Relaxed structures from a DFT study of C on As's site at the B core of the 30° Shockley partial in BAs (F-43m)

They can include metastable forms and reference structures, such as a clean host or a free molecule. Learned potentials proposed many of the starting structures, and made any amorphous part.

The defect in the dipole's cell (As287B288C, charge +1), relaxed in r2SCAN:
576
Lattice="18.0959 -16.6167 0.8433 17.1672 16.6167 -0.6945 0 0 13.5337" pbc="T T T"
As 10.55 7.955 -0.264
B 12.526 8.636 -0.17
B 24.26 8.633 -0.206
As 12.54 10.72 -0.153
B 14.583 3.106 -0.052
As 14.529 5.177 -0.111
As 20.404 5.175 -0.085
B 16.485 5.865 -0.088
B 22.341 5.874 -0.131
As 16.464 7.937 -0.104
As 22.32 7.935 -0.144
B 18.42 8.623 -0.099
As 18.422 10.694 -0.079
B 14.516 11.398 -0.09
B 20.375 11.381 -0.097
As 18.521 2.411 -0.009
B 20.458 3.106 -0.033
As 14.559 13.473 -0.027
As 20.397 13.452 -0.043
B 16.534 14.166 0.002
As 16.681 -0.351 0.099
As 22.654 -0.342 0.119
B 12.804 0.334 0.081
B 18.618 0.342 0.086
B 22.672 -2.404 0.241
As 10.908 -0.385 0.154
B 24.691 0.334 0.198
B 10.941 -2.47 0.257
As 24.712 -5.844 0.385
B 9.052 -5.301 0.402
As 9.053 -3.28 0.397
As 26.662 -2.961 0.437
As 7.091 -5.938 0.501
B 26.664 -5.095 0.489
B 5.171 -2.474 0.607
B 28.693 -2.407 0.725
As 5.22 -0.372 0.74
B 3.334 0.352 0.824
As 34.744 -0.356 0.972
As 28.758 -0.335 0.982
B 32.815 0.354 1.009
As 3.541 2.435 1.004
B 5.548 3.113 1.081
As 5.593 5.192 1.157
B 29.089 3.149 1.259
As 29.121 5.217 1.307
B 7.579 5.857 1.321
B 26.817 0.413 1.421
As 27.14 2.47 1.422
B 9.561 8.668 1.391
As 9.649 2.366 1.5
As 11.564 5.172 1.497
As 23.328 5.191 1.547
B 25.26 5.898 1.45
As 13.515 7.945 1.539
As 25.245 7.953 1.459
B 11.61 3.093 1.566
B 23.38 3.13 1.587
As 17.474 5.173 1.614
B 13.53 5.866 1.559
B 19.421 5.862 1.604
As 19.397 7.93 1.588
B 15.48 8.629 1.582
B 21.344 8.618 1.559
As 15.49 10.705 1.603
As 21.341 10.681 1.575
B 17.453 11.392 1.622
As 8.092 -0.562 1.747
As 15.582 2.412 1.666
As 21.457 2.415 1.659
B 17.528 3.103 1.666
As 17.49 13.466 1.681
B 19.449 14.161 1.674
As 15.777 -14.172 1.845
B 17.741 -13.472 1.84
As 13.755 -0.36 1.807
As 19.636 -0.35 1.78
C 25.508 -0.318 1.845
B 9.904 0.314 1.811
B 15.689 0.342 1.777
B 21.586 0.344 1.756
As 17.794 -11.399 1.903
B 13.903 -10.71 1.949
B 19.76 -10.706 1.923
As 19.785 -8.627 1.95
B 15.864 -7.947 1.944
As 15.853 -5.876 1.935
B 17.802 -5.183 1.925
As 17.763 -3.112 1.879
B 13.843 -2.431 1.889
B 19.712 -2.42 1.879
As 13.914 -8.641 1.972
B 21.754 -7.933 1.994
As 21.758 -5.844 1.978
B 11.947 -5.209 1.991
B 23.733 -5.128 2.039
As 11.917 -3.142 1.951
As 23.713 -3.023 1.966
B 25.612 -2.029 1.966
As 25.693 -8.658 2.141
B 10.025 -7.979 2.077
As 10.017 -5.929 2.085
B 8.068 -2.569 2.079
As 27.666 -5.843 2.209
B 6.117 -5.255 2.214
As 6.127 -3.202 2.249
B 29.652 -5.192 2.368
As 29.683 -3.112 2.43
B 6.341 0.317 2.409
B 31.677 -2.439 2.51
As 2.371 -0.362 2.497
B 0.448 0.351 2.541
As 31.79 -0.347 2.663
B 29.857 0.393 2.702
As 6.552 2.386 2.766
As 30.037 2.464 2.912
B 28.171 5.914 3.028
B 24.617 0.3 3.134
B 8.577 3.029 3.094
B 26.22 3.207 3.128
As 8.577 5.139 3.058
As 26.229 5.246 3.132
As 10.55 7.956 3.117
As 24.364 2.396 3.25
B 10.553 5.856 3.152
B 22.349 5.867 3.247
As 22.323 7.932 3.238
B 12.524 8.639 3.214
B 24.267 8.625 3.172
As 12.535 10.726 3.231
As 12.623 2.402 3.308
B 14.578 3.102 3.332
B 20.464 3.103 3.341
As 14.526 5.175 3.272
As 20.409 5.172 3.293
B 16.484 5.864 3.294
As 16.464 7.936 3.277
B 18.42 8.624 3.283
As 18.425 10.696 3.302
B 14.511 11.403 3.294
B 20.38 11.383 3.284
As 20.412 13.457 3.335
As 22.615 -0.346 3.446
As 18.526 2.411 3.368
As 14.549 13.48 3.358
B 16.523 14.168 3.385
As 18.693 -14.176 3.518
B 20.672 -13.476 3.546
As 16.696 -0.352 3.473
B 12.746 0.333 3.485
B 18.634 0.341 3.453
B 14.824 -13.467 3.563
As 14.868 -11.397 3.622
As 20.73 -11.402 3.614
B 16.823 -10.707 3.604
As 16.841 -8.635 3.631
B 18.798 -7.943 3.637
As 18.791 -5.871 3.625
B 14.872 -5.189 3.626
B 20.749 -5.178 3.649
As 14.833 -3.12 3.582
As 20.713 -3.107 3.595
B 10.928 -2.458 3.644
B 16.771 -2.422 3.557
B 22.666 -2.408 3.616
As 10.812 -0.392 3.558
B 22.708 -10.72 3.678
As 11.004 -8.654 3.741
As 22.734 -8.634 3.701
B 12.944 -7.953 3.678
As 12.933 -5.889 3.67
B 24.708 -7.944 3.797
As 24.716 -5.842 3.764
B 9.027 -5.237 3.79
B 26.679 -5.108 3.845
As 9.015 -3.17 3.789
As 26.682 -2.979 3.781
As 7.089 -5.933 3.882
B 5.201 -2.479 3.986
B 28.701 -2.406 4.124
As 5.335 -0.391 4.097
B 3.404 0.342 4.176
As 34.709 -0.354 4.356
As 28.897 -0.335 4.374
B 32.767 0.358 4.399
As 3.554 2.429 4.378
B 5.554 3.106 4.452
As 5.596 5.189 4.534
B 29.124 3.201 4.654
As 29.14 5.248 4.698
B 7.581 5.856 4.701
B 27.179 0.566 4.794
As 27.196 2.557 4.823
As 25.242 7.952 4.846
B 9.562 8.669 4.773
As 9.623 2.356 4.89
As 11.559 5.166 4.881
As 23.332 5.168 4.923
B 13.527 5.862 4.942
B 25.256 5.897 4.85
As 13.514 7.942 4.92
B 21.342 8.615 4.939
As 15.586 2.412 5.045
As 21.446 2.411 5.04
B 11.597 3.083 4.951
B 17.53 3.103 5.045
B 23.377 3.086 4.963
As 17.475 5.173 4.994
B 19.422 5.861 4.983
As 19.396 7.929 4.969
B 15.481 8.628 4.963
As 15.491 10.704 4.982
As 21.337 10.678 4.959
B 17.455 11.391 5.001
B 19.455 14.16 5.049
B 15.7 0.341 5.144
B 21.581 0.346 5.126
As 17.494 13.466 5.056
As 15.764 -14.172 5.233
B 17.732 -13.474 5.224
As 13.773 -0.36 5.171
As 19.632 -0.352 5.155
As 25.471 -0.343 5.17
B 9.799 0.302 5.249
As 17.788 -11.401 5.287
B 13.915 -10.694 5.336
B 19.754 -10.71 5.306
As 19.778 -8.635 5.333
B 15.867 -7.942 5.328
As 15.854 -5.874 5.319
B 17.802 -5.182 5.309
As 11.92 -3.143 5.326
As 17.76 -3.112 5.262
B 13.847 -2.432 5.266
B 19.707 -2.422 5.261
As 13.92 -8.631 5.358
B 10.024 -7.984 5.447
B 21.745 -7.947 5.377
As 10.018 -5.934 5.447
As 21.742 -5.868 5.361
B 11.949 -5.211 5.367
B 23.709 -5.172 5.425
As 23.684 -3.094 5.359
B 25.663 -2.388 5.437
As 25.693 -8.658 5.523
B 8.042 -2.562 5.546
As 27.667 -5.84 5.592
B 6.112 -5.261 5.6
As 6.113 -3.211 5.648
B 29.651 -5.186 5.758
As 29.684 -3.101 5.835
B 6.229 0.335 5.848
B 31.677 -2.434 5.905
As 8.033 -0.558 5.911
As 2.397 -0.361 5.85
B 0.471 0.352 5.896
As 31.778 -0.341 6.086
B 29.829 0.406 6.191
As 6.526 2.398 6.16
As 30.03 2.477 6.321
As 8.572 5.141 6.444
B 28.168 5.919 6.423
B 8.567 3.035 6.481
As 26.227 5.233 6.532
B 10.551 5.855 6.535
As 10.551 7.953 6.499
B 26.231 3.171 6.57
B 22.345 5.859 6.625
As 22.322 7.926 6.615
B 12.527 8.635 6.595
B 24.26 8.631 6.551
As 12.543 10.719 6.612
As 12.633 2.404 6.687
As 24.333 2.439 6.677
B 14.584 3.105 6.713
B 20.456 3.103 6.725
As 14.53 5.177 6.654
As 20.404 5.171 6.675
B 16.486 5.864 6.676
As 16.464 7.936 6.66
B 18.42 8.622 6.665
As 18.422 10.694 6.685
B 14.519 11.398 6.674
B 20.375 11.38 6.668
As 14.566 13.473 6.737
As 20.397 13.453 6.72
B 12.806 0.334 6.848
B 18.623 0.34 6.834
B 24.443 0.38 6.819
As 18.52 2.41 6.75
B 16.539 14.167 6.764
As 18.701 -14.176 6.894
B 20.679 -13.48 6.922
B 16.767 -2.423 6.94
As 10.909 -0.385 6.921
As 16.684 -0.352 6.855
As 22.53 -0.343 6.859
B 14.823 -13.465 6.955
As 14.87 -11.394 7.011
As 20.732 -11.406 6.994
B 16.824 -10.707 6.99
As 16.841 -8.635 7.015
B 18.797 -7.946 7.021
As 18.787 -5.873 7.01
B 14.869 -5.187 7.01
B 20.744 -5.184 7.033
As 14.828 -3.118 6.966
As 20.703 -3.112 6.978
B 10.942 -2.47 7.023
B 22.656 -2.414 7.006
B 22.709 -10.727 7.06
As 10.998 -8.643 7.129
As 22.732 -8.643 7.084
B 12.942 -7.949 7.063
As 12.928 -5.886 7.055
B 24.705 -7.955 7.183
As 24.71 -5.859 7.154
B 9.052 -5.302 7.166
As 9.053 -3.281 7.163
As 26.688 -3.04 7.215
As 7.09 -5.94 7.261
B 26.683 -5.143 7.251
B 5.171 -2.474 7.371
B 28.702 -2.378 7.532
As 5.218 -0.372 7.502
B 3.331 0.352 7.585
As 34.759 -0.355 7.721
B 32.842 0.359 7.766
As 3.539 2.435 7.769
B 5.547 3.111 7.847
As 28.839 -0.294 7.91
As 5.592 5.19 7.923
B 29.107 3.196 8.063
As 29.137 5.243 8.09
B 7.579 5.854 8.088
B 25.242 5.93 8.226
As 25.235 7.972 8.224
B 9.566 8.658 8.16
As 9.649 2.366 8.267
As 27.175 2.535 8.271
B 11.61 3.093 8.333
As 11.564 5.173 8.264
As 23.319 5.195 8.317
B 13.531 5.865 8.325
As 13.516 7.943 8.304
B 15.482 8.628 8.347
B 21.345 8.613 8.322
As 21.341 10.679 8.339
As 15.584 2.412 8.432
As 21.433 2.419 8.428
B 17.53 3.102 8.432
B 23.352 3.13 8.371
As 17.475 5.172 8.379
B 19.423 5.86 8.369
As 19.397 7.929 8.353
As 15.492 10.704 8.368
B 17.455 11.391 8.387
As 17.494 13.466 8.446
B 19.452 14.16 8.439
As 8.091 -0.563 8.512
As 19.604 -0.35 8.548
B 15.697 0.342 8.542
B 21.527 0.349 8.53
As 15.788 -14.17 8.613
B 17.746 -13.472 8.605
As 17.758 -3.113 8.646
B 19.703 -2.422 8.647
As 13.761 -0.359 8.573
As 25.389 -0.302 8.571
B 9.904 0.314 8.578
As 17.795 -11.4 8.67
B 13.913 -10.692 8.722
B 19.758 -10.712 8.689
As 13.92 -8.631 8.742
As 19.778 -8.637 8.717
B 15.867 -7.941 8.712
As 15.853 -5.874 8.702
As 21.737 -5.873 8.746
B 17.8 -5.183 8.692
As 11.918 -3.14 8.717
As 23.667 -3.098 8.746
B 13.845 -2.43 8.655
B 10.022 -7.974 8.846
B 21.743 -7.951 8.761
B 11.948 -5.207 8.758
B 23.7 -5.177 8.81
B 8.067 -2.569 8.844
B 25.619 -2.366 8.808
As 25.693 -8.663 8.909
As 10.016 -5.926 8.852
B 27.159 0.576 8.939
As 27.678 -5.862 8.981
B 6.116 -5.255 8.977
As 6.126 -3.202 9.014
B 29.663 -5.198 9.136
As 29.706 -3.118 9.202
B 6.338 0.317 9.174
B 31.707 -2.442 9.28
As 2.375 -0.362 9.261
B 0.456 0.351 9.305
As 31.902 -0.356 9.443
B 30.031 0.355 9.51
As 6.551 2.385 9.533
As 30.081 2.458 9.684
As 8.577 5.139 9.826
B 28.166 5.931 9.802
B 8.576 3.029 9.861
B 26.204 3.297 9.916
As 26.206 5.301 9.904
B 10.553 5.855 9.922
As 10.551 7.956 9.89
B 24.261 8.637 9.941
As 14.528 5.175 10.039
B 22.344 5.869 10.022
As 16.465 7.936 10.044
As 22.321 7.934 10.007
B 12.527 8.635 9.981
B 18.421 8.623 10.049
As 12.542 10.717 9.999
As 12.624 2.403 10.075
As 18.523 2.412 10.141
As 24.329 2.457 10.063
B 14.58 3.102 10.099
B 20.456 3.106 10.118
As 20.405 5.175 10.065
B 16.485 5.863 10.061
As 18.426 10.696 10.069
B 14.517 11.396 10.063
B 20.381 11.382 10.05
As 14.563 13.471 10.127
As 20.412 13.456 10.102
As 16.697 -0.35 10.249
B 18.634 0.343 10.236
B 24.373 0.374 10.222
B 16.535 14.166 10.155
As 18.697 -14.176 10.285
B 14.846 -13.459 10.333
B 20.674 -13.477 10.312
As 14.833 -3.118 10.35
B 16.771 -2.421 10.326
As 10.813 -0.391 10.324
As 22.492 -0.338 10.258
B 12.749 0.334 10.251
As 14.88 -11.391 10.391
As 20.73 -11.403 10.382
B 16.83 -10.703 10.373
B 22.708 -10.723 10.446
As 16.843 -8.632 10.399
B 12.946 -7.945 10.446
B 18.798 -7.944 10.404
As 12.934 -5.884 10.438
As 18.787 -5.872 10.394
B 14.873 -5.186 10.394
B 20.742 -5.184 10.418
As 20.7 -3.112 10.365
B 10.928 -2.457 10.411
B 22.648 -2.408 10.394
As 11.005 -8.643 10.511
As 22.732 -8.639 10.469
As 24.713 -5.856 10.534
B 24.706 -7.952 10.566
As 7.086 -5.926 10.65
B 9.027 -5.234 10.557
B 26.688 -5.137 10.622
As 9.014 -3.168 10.556
As 26.702 -3.034 10.569
B 5.201 -2.48 10.754
B 27.235 0.566 10.771
B 28.735 -2.397 10.881
As 5.333 -0.392 10.865
B 3.402 0.342 10.946
As 34.744 -0.357 11.136
As 28.997 -0.322 11.135
As 3.553 2.429 11.146
B 32.826 0.353 11.178
B 5.554 3.106 11.221
As 5.596 5.189 11.302
B 29.133 3.201 11.401
As 27.216 2.523 11.481
As 29.147 5.245 11.457
B 7.581 5.856 11.47
B 9.56 8.673 11.549
As 11.559 5.166 11.649
B 25.244 5.93 11.62
As 25.237 7.972 11.62
As 9.623 2.356 11.657
B 11.598 3.083 11.719
As 23.325 5.188 11.713
B 13.528 5.862 11.71
As 13.515 7.941 11.689
As 19.396 7.93 11.739
B 15.482 8.626 11.732
B 21.341 8.618 11.709
As 21.337 10.679 11.728
As 25.564 -0.279 11.849
As 15.586 2.412 11.815
As 21.443 2.417 11.821
B 17.53 3.104 11.817
B 23.365 3.113 11.762
As 17.474 5.174 11.764
B 19.42 5.863 11.754
As 15.493 10.702 11.753
B 17.457 11.39 11.771
As 17.496 13.464 11.829
B 19.457 14.16 11.82
As 13.773 -0.359 11.94
B 15.7 0.342 11.917
B 21.571 0.352 11.95
As 15.784 -14.173 12.001
B 17.743 -13.471 11.995
As 17.76 -3.11 12.032
B 13.847 -2.43 12.034
B 19.706 -2.419 12.036
As 19.628 -0.349 11.962
B 9.799 0.302 12.016
As 17.794 -11.399 12.055
B 13.918 -10.689 12.099
B 19.758 -10.708 12.075
As 13.924 -8.628 12.124
As 19.78 -8.632 12.101
B 15.869 -7.939 12.096
B 21.746 -7.944 12.145
As 15.855 -5.872 12.087
As 21.745 -5.863 12.128
B 11.95 -5.208 12.135
B 17.803 -5.18 12.078
As 11.921 -3.141 12.094
As 23.69 -3.079 12.122
B 10.023 -7.975 12.216
As 10.018 -5.928 12.216
B 23.711 -5.163 12.189
B 25.66 -2.344 12.16
As 25.693 -8.658 12.293
B 8.042 -2.562 12.314
As 27.665 -5.833 12.372
B 6.111 -5.26 12.371
As 6.113 -3.21 12.417
B 29.655 -5.194 12.521
As 29.694 -3.117 12.584
As 2.4 -0.362 12.629
B 6.228 0.335 12.617
B 31.687 -2.441 12.669
As 8.033 -0.557 12.678
B 0.477 0.35 12.68
As 31.807 -0.35 12.85
B 29.869 0.374 12.893
As 6.526 2.397 12.928
As 30.035 2.455 13.058
B 8.566 3.035 13.249
B 26.251 3.166 13.249
As 8.572 5.141 13.211
B 28.172 5.92 13.175
As 26.239 5.226 13.265
B 10.551 5.855 13.304
As 12.632 2.404 13.455
As 24.372 2.414 13.454
As 18.704 -14.176 13.667
B 14.823 -13.47 13.716
B 20.68 -13.478 13.692
As 14.829 -3.118 13.735
As 20.715 -3.1 13.744
B 16.766 -2.422 13.711
As 14.87 -11.398 13.773
As 20.734 -11.403 13.763
B 16.825 -10.706 13.757
B 22.711 -10.723 13.828
As 16.843 -8.634 13.782
B 12.943 -7.949 13.828
B 18.8 -7.941 13.788
As 12.929 -5.886 13.822
As 18.793 -5.868 13.778
B 14.869 -5.187 13.778
B 20.752 -5.173 13.8
As 11 -8.643 13.892
As 22.735 -8.636 13.852
B 24.707 -7.946 13.95
